First-principles data

Crystal & Space group & Method & Remark & Energy of mixing from In3Al2As5 and Ga3Al2As5 in the C2/m structure [meV/atom] \\
\hline
ordered In0.2Ga0.4Al0.4As & Cm, no. 8 & DFT-LDA & doubtful: it includes the strain energy of another functional's geometry & 6.014 \\
In2GaAl2As5 & C2/m & DFT (PBEsol) & doubtful: the cell and its end members may not have kept one structure & 7.110 \\